DD-r2SCAN run on α-quartz SiO2 [P3221], Hf on Si's site next to interstitial H, net spin 1 μB at charge 0 and 0 μB at charge -1, in a metastable form at charge -1 (remark: one charge is never the lowest (negative U)) finished: mass-weighted displacement ΔQ between the charge states (0/-1) = 6.38 amu^½ Å, largest displacement of an atom between the charge states (0/-1) = 0.60 Å
optB88-vdW//rev-vdW-DF2 run on bond scission in CH2C(C)CHC* to give CH2CCHC* and a carbon adatom on Ru(0001) with a pre-existing oxygen adlayer of 9.8 atoms per nm², A = 1.02 nm² (remark: the same calculation in rev-vdW-DF2 missed its lab check on clean surfaces' barriers; the layer rearranges into a higher form than its reference, and a lower one may exist; the barrier may be too high, as the path starts above the reactants' lowest state) finished: activation barrier from the adsorbed reactant = 2.03 eV, reverse activation barrier from the separately adsorbed products = 0.93 eV
HSE run on amorphous indium gallium oxide (In:Ga = 3:1 in atomic ratio) with interstitial hydrogen, average over sites (remark: a learned potential made the glass; not checked against measurements; the RPA puts such levels lower in energy; some of its traps are shallow in r2SCAN, and may ionise in a larger cell) finished: transition level below conduction band (+1/-1) = -0.98 eV, transition level below conduction band (+1/-1, after any downhill hop at each charge) = -0.98 eV, transition level below conduction band (+1/-1, counting only the hydride at -1) = -1.26 eV
optB88-vdW//rev-vdW-DF2 run on HF/NbSi2(10-12) (Si-terminated) (remark: the same calculation in rev-vdW-DF2 missed its lab check) finished: adsorption energy (negative if bound) = -0.23 eV
a collision-limit estimate on PBE0-D3(BJ) run on the gas-phase reaction Zn(EtCp)2 → Zn(EtCp) + EtCp (remark: not checked against measurements) finished: log10 of an upper bound on the high-pressure rate constant in s⁻¹ (200 °C) = -5.8, log10 of an upper bound on the high-pressure rate constant in s⁻¹ (300 °C) = -1.2, log10 of an upper bound on the high-pressure rate constant in s⁻¹ (400 °C) = 2.1
r²SCAN run on amorphous phase of In-Ga-Zn-O with 1:1:2 cation stoichiometry, O atom (bonded to 1 In, 1 Ga and 2 Zn; 3.03 Å from the defect) at an O vacancy holding two H (charge 0; as two H on metals; the missing O was bonded to 2 In and 2 Zn; nearest metals Zn at 2.1 Å, Zn at 2.2 Å, In at 2.2 Å, In at 2.5 Å and Zn at 3.5 Å) (remark: not checked against measurements; a learned potential made the glass; with the core hole its sign may differ) finished: initial-state O 1s binding-energy shift (relative to its element's mean in the defect-free film) = 0.01 eV, initial-state O 1s binding-energy shift (relative to the same atom without the defect) = -0.17 eV
HSE06 (relaxed in HSE06) run on O-vacancy defect in an a-In-Ga-O film composition of In:Ga = 1:5 (atomic), model 7 (180 atoms/cell), Fermi level at EC, reservoir ½O2 (remark: a learned potential made the glass; not checked against measurements) finished: formation energy at the most stable site (charge +2) = 2.96 eV, formation energy at the most stable site (charge 0) = 2.87 eV
r²SCAN run on interstitial O in a stack of monoclinic HfO2(010) between Mo(110) electrodes with 5.6 more O per nm², 3.3 Å deep in the electrode from interface 1, areal density 9.4×10¹³ cm⁻² (remark: one site in one model; not checked against measurements) finished: formation energy at the electrode's Fermi level (against O2 molecules) = -0.85 eV
PBE0-D3(BJ) run on the gas-phase reaction BCl2(NEt2) → BCl(NEt2) + Cl (remark: not checked against measurements) finished: bond dissociation enthalpy at 298 K = 495.8 kJ/mol, reaction entropy at 298 K and 1 bar = 151 J/(mol K)
transition-state theory on r2SCAN+rVV10 run on otherwise H-covered GaN(0001), with one Si atom in the nearest like top site that isn't bonded to the site, reaction CH3* + H* → CH4(g) (recombinative desorption) at two neighbouring top atoms (Ga-CH3 and Ga-H), H on three top atoms in four, 1.05 nm² cell (remark: this method missed its lab check on barriers) finished: log10 of the rate constant of crossing the barrier in s⁻¹ (700 °C) = -0.5, log10 of the rate constant of crossing the barrier in s⁻¹ (900 °C) = 1.9, log10 of the rate constant of crossing the barrier in s⁻¹ (1100 °C) = 3.6
harmonic transition-state theory on rev-vdW-DF2 run on decomposition of chemisorbed or physisorbed NiCl2 to surface-bound NiCl and Cl on Al/Ni-terminated NiAl(110) (remark: this method missed its lab check on barriers) finished: log10 of the forward rate constant in s⁻¹ (200 °C) = 9.8, log10 of the forward rate constant in s⁻¹ (300 °C) = 10.2, log10 of the forward rate constant in s⁻¹ (400 °C) = 10.5, log10 of the backward rate constant in s⁻¹ (300 °C, per site at unit coverages) = 11.5, log10 of the reaction probability per collision from the gas (300 °C) = 0.0
r2SCAN ΔSCF on r2SCAN+rVV10 geometries run on bare (-111) surface of monoclinic ZrO2, N atom (in C6H18HfN3; bonded to 2 C and Hf, and to Zr of the surface; one of 2 alike) of the adsorbed product of the step Hf(NMe2)4 → Hf(NMe2)3* + NMe2*, at a coverage of 0.75/nm² (remark: not checked against measurements; the product may have lower forms) finished: core-level N 1s binding-energy shift (relative to N bonded to 2 C and Hf in gaseous Hf(NMe2)4) = 0.05 eV, initial-state part of the N 1s shift (relative to N bonded to 2 C and Hf in gaseous Hf(NMe2)4) = 1.11 eV, final-state (screening) part of the N 1s shift (relative to N bonded to 2 C and Hf in gaseous Hf(NMe2)4) = -1.06 eV
PBEsol ΔSCF on r2SCAN+rVV10 geometries run on bare (-111) surface of monoclinic HfO2, Cl atom (in Cl3Hf; bonded to Hf, and to Hf of the surface; one of 2 alike) of the adsorbed product of the step HfCl4 → HfCl3* + Cl*, at a coverage of 0.76/nm² (remark: its lab check passed, but had no case like this; the product may have lower forms) finished: core-level Cl 2p3/2 binding energy (from the vacuum level of the adsorbate-free surface, calibrated to one measured line) = 203.97 eV
DD-PBE0 on HSE06 geometries run on diamond cubic Si [Fd-3m], interstitial H, charge 0, spin 1/2, about D3d symmetry, nucleus: Si with 4 Si at 2.36 Å, 6.64 Å from the atom with the most spin, mean of 2 alike (remark: this charge is never the stable one; probably depends on the cell's size) finished: net spin on the atom (in its Voronoi cell) = 0.001 electrons
r2SCAN+rVV10 run on supported Ru_3 cluster on bare α-Al2O3(0001), minimum-energy piled-up or vertical arrangement finished: shortest Ru-Ru distance within the cluster = 2.31 Å, shortest distance to a surface O atom = 2.11 Å, net Bader charge on the cluster = -0.04 e, net Hirshfeld spin moment on the cluster = 6.0 μB, adhesion energy against the free cluster frozen in this shape (positive if bound) = 3.84 eV
ωB97M-V//ωB97X-D3(BJ) run on gas-phase ion-pair formation e⁻ + GeCl3(Me-amd) → GeCl2(Me-amd)⁺ + Cl⁻ + e⁻, Me-amd: N,N'-dimethylacetamidinato (remark: not checked against measurements) finished: thermochemical threshold energy at 0 K = 5.99 eV
HSE06 on r2SCAN+rVV10 geometries run on polar o-HfO2 with 18.8% of the cations replaced by Lu and 4.69% of the O sites left vacant as compensation, zero pressure, one Hf26Lu6O61 SQS (remark: not checked against measurements; the polar phase is strongly distorted; a more distorted form of the stress-free polar phase is lower) finished: calculated band gap (counting any defect levels) = 5.7 eV
RPBE on rescaled r2SCAN geometries run on orthorhombic NiSi [Pnma], free-standing (100) nanofilm (thickness 0.77 nm), atomic layers: 12, termination: Si on Ni (both surfaces), as-cut outer layer spacing: 0.87 Å, adsorbate: Cl (ordered, top surface), coverage: 5.4 atoms/nm², temperature: 300 K, current direction: [001] (remark: not checked against measurements) finished: ballistic conductance per width = 3.24 G₀/nm, ballistic conductance per cross-sectional area = 0.322 ×10¹⁵ S/m², ratio to the bulk's ballistic conductance per area = 0.657, ratio to the bulk's conductivity (at the same constant relaxation time) = 0.338, ratio to the clean film's ballistic conductance (along the same crystal direction) = 0.838
ωB97M-V/C-PCM//B3LYP-D4 run on cleavage of the Ta–O bond by H3PO4 in water for the TaO(OH)2-OTaO(OH)2 cluster model of Ta2O5, explicit solvation by 3 further H2O, 1 mol dm⁻³ etchant, mechanism in which the metal first coordinates the new ligand (remark: this method missed its lab check; the metal has fewer neighbors than in many solids, so may react far more easily than its film; the metal may hold too few waters; ωB97M-V's barriers on metals are below measured ones; forms with a further bridge, which can be much lower, were left out) finished: Gibbs energy barrier at 25 °C (largest rise from the reactants or any minimum reached first, even off the path) = 79.2 kJ/mol, log10 of the Eyring rate per bond in s⁻¹ (25 °C, 1 mol/L of etchant) = -1.1
DD-PBE0 on HSE06 geometries run on cubic In2O3, vacancy on the O sublattice (V_O), charge +1, spin 1/2, about C1 symmetry, nucleus: In with 5 O at 2.07 to 2.20 Å, 3.56 Å from the atom with the most spin (remark: probably depends on the cell's size) finished: quadrupole coupling eQVzz/h of ¹¹⁵In = -106 MHz, net spin on the atom (in its Voronoi cell) = 0.059 electrons
HSE06 on r2SCAN+rVV10 geometries run on ilmenite modification of PbZrO3, space group R-3, zero stress (remark: not checked against measurements; the ilmenite-type cell's phonons weren't tested) finished: calculated band gap = 4.0 eV
harmonic transition-state theory on rev-vdW-DF2 run on MoO(CH3)(ads) → MoO(ads) + CH3(ads) on Mo(110) (remark: this method missed its lab check on barriers) finished: log10 of the forward rate constant in s⁻¹ (200 °C) = 9.0, log10 of the forward rate constant in s⁻¹ (300 °C) = 9.7, log10 of the forward rate constant in s⁻¹ (400 °C) = 10.1, log10 of the backward rate constant in s⁻¹ (300 °C, per site at unit coverages) = 10.1
GGA-PBEsol run on alpha-NiAs2, r2SCAN-optimized geometry with lattice parameters a < b < c finished: ballistic conductance per area (across the (111) plane) = 0.159 ×10¹⁵ S/m²
rev-vdW-DF2 run on reaction C6H6* → CHCHCHCHCHCH* on Cu(111) finished: C-C distance in the transition state (breaking bond) = 2.38 Å, magnitude of the transition state's imaginary frequency (rigid slab) = 206 cm-1, net Bader charge on the adsorbate in the transition state = -0.70 e, zero-point correction to the forward barrier = -0.17 eV
r2SCAN+rVV10 run on amorphous SiOCN (hydrogen content 11 at.%, cell composition Si40O40N18C10H14), reaction Si-O + H2 → Si-H + H-O of one molecule with one Si-O bond, product state for one representative 1.63 Å bond, attacked Si coordinated to 3 O and 1 C, leaving O coordinated to 2 Si at 160° to that bond (remark: the glass is a bond-switching model) finished: Bader charge of the attacked Si = 3.04 e, Bader charge of the leaving O = -1.45 e, Bader charge of the molecule's attacking H = -0.67 e, Bader charge of the transferred H = 0.64 e
HISS run on amorphous gallium zinc oxide (Ga:Zn = 5:1 in atomic ratio) with interstitial oxygen, site forming a peroxide in charge state 0, one O bonded to Ga (1.88 Å) and Zn (2.33 Å), the other to Ga (1.96 Å) and Zn (2.05 Å) (remark: a learned potential made the glass; not checked against measurements, and a related check on crystals missed; a single hole may be bound too weakly; one site in one model) finished: transition level below conduction band (0/-1) = 1.41 eV, transition level below conduction band (-1/-2) = 2.22 eV, transition level above valence band (0/-1) = 2.91 eV, transition level above valence band (-1/-2) = 2.10 eV
PBE0-D3(BJ)//ωB97X-D3(BJ) run on loss of H⁻ from AlHI on gas-phase electron attachment to leave neutral AlI (remark: not checked against measurements) finished: thermochemical threshold energy at 0 K = 1.02 eV
PBEsol + Boltzmann transport with a constant mean free path run on CsCl-type YAu, structure optimized with r2SCAN (remark: the same calculation in r2SCAN missed its lab check) finished: apparent carrier density from the size of the mean Hall coefficient at 295 K = 7.27 ×10²² cm⁻³, Hall mobility at 295 K per nm of mean free path = 0.701 cm²/(V s)
r²SCAN run on polar o-Hf0.5Zr0.5O2 with 6.25% of the cations replaced by Mn and 3.12% of the O sites left vacant as compensation, stress-free, one Hf15Zr15Mn2O62 SQS, monodomain, 1 = long axis, 3 = polarization direction with fluorite as the nonpolar reference (remark: not checked against measurements) finished: elastic constant C11 = 339 GPa, elastic constant C22 = 369 GPa, elastic constant C33 = 378 GPa, elastic constant C23 = 126 GPa, elastic constant C13 = 106 GPa, elastic constant C12 = 131 GPa
ωB97M-V//ωB97X-D3(BJ) run on the gas-phase dissociative electron attachment e⁻ + tBu-dad → (CH3)2CNCHCHNC(CH3)3⁻ + CH3, parent molecule: 1,4-di-tert-butyl-1,4-diazabutadiene (remark: not checked against measurements) finished: thermochemical threshold energy at 0 K = 1.69 eV
ωB97M-V//ωB97X-D3(BJ) run on gaseous Al(vinyl)3, name: trivinylaluminium (remark: not checked against measurements) finished: vertical ionization energy = 9.88 eV, adiabatic ionization energy = 8.91 eV, adiabatic electron affinity = 0.13 eV, anion vertical detachment energy = 0.74 eV
r²SCAN run on W atom occupying an Ta site in amorphous Ta50Si20N30, average over sites (remark: not checked against measurements; a learned potential made the glass) finished: substitution energy (against bulk W and bulk Ta) = 1.13 eV